ZrSn2S2Se4 in P3m1 was studied in rVV10, where its cell volume per atom equals 25.5 Å³/atom.